Be on Ga's site next to Ca on Ga's site in β-Ga2O3 (C2/m) (charge -1, spin 1/2, on the Ga site with 4 O at a mean 1.84 Å and the Ga site with 6 O at a mean 2.00 Å, about C1 symmetry, nucleus: Ga with 4 O at 1.84 to 1.87 Å, 2.92 Å from the atom with the most spin) was studied in DD-PBE0 on HSE06 geometries, where its nuclear quadrupole coupling constant (NQCC) of gallium-69 equals 21.7 MHz and its site spin magnetisation (Voronoi-cell integration) equals -0.002 electrons.